Simulation summary

detailed balance with unit sticking on rev-vdW-DF2 gives Al(EtCp) adsorbed on Al-terminated Ni2Al3(10-11) (remark: this method missed its lab check on binding energies) a log10 of the desorption rate constant in s⁻¹ (200 °C) of -1.9, a log10 of the desorption rate constant in s⁻¹ (300 °C) of 1.4 and a log10 of the desorption rate constant in s⁻¹ (400 °C) of 3.7.